DFT results

LAK gives Hf₂Zr₂Co₄ZnCd (C2) (remark: doubtful: it includes the strain energy of another functional's geometry) a formation energy referenced to the Imm2 phases of HfZrCo₂Zn and HfZrCo₂Cd of 1.069 meV/atom.